Simulation summary

1. MnNbPt14 (space group P4/mmm, tetragonal), neutral Pt vacancy (site 2 of 5), 32-atom supercell: PBEsol+DMFT maximum long-time d-shell magnetic moment in the paramagnetic phase 3.923 μ_B, maximum instantaneous local moment of a d shell 4.033 μ_B
2. BiISe (space group P21/m, monoclinic), freestanding sheet, 2-layer: r2SCAN+D3(BJ) hole effective mass (harmonic mean over directions) 1.604 m_e
3. MnN3SrZr (space group P21/m, monoclinic): PBEsol a-axis length 7.175 Å, unit-cell edge length b 3.302 Å, c lattice constant 7.498 Å, theoretical density 5.313 g cm⁻³, average distance from each atom to its closest neighbor 2.049 Å, lattice angle β of the conventional cell 104.0 °
4. Ag3Cu2(101) surface (space group P4/mmm, tetragonal), slab thickness = 11.1 Å: r2SCAN+SOC electronic density of states near the Fermi level (within about 0.2 eV) 0.282 states/eV per atom
5. Ag3CoCu2(11-20) surface (space group P3m1, trigonal), slab thickness = 6.8 Å: HSE06 (remark: doubtful: it includes the strain energy of another functional's geometry) specific surface energy 0.97 J/m2
6. MgScPtCu (space group F-43m), neutral Pt-on-Mg antisite, 32-atom cell, from the pure elements: r2SCAN+D3(BJ) ΔEf 0.03 eV
7. Al3RuTi2 (space group P63/mmc, hexagonal), neutral H at an interstitial site, 36 atoms per supercell, pure elements as reference: HSE06 (remark: doubtful: it includes the strain energy of another functional's geometry) ΔEf -0.18 eV
8. IrRhCoNi (space group R3m), (11-20) surface, 7.9 Å film: HSE06 calculated energy band gap 0.00 eV